- SnZnTl2Te4 [#121], (110) facet: r2SCAN+rVV10 surface energy 0.31 J/m2
- β-silver gallium oxide, (210) facet: r²SCAN surface energy 1.02 J/m2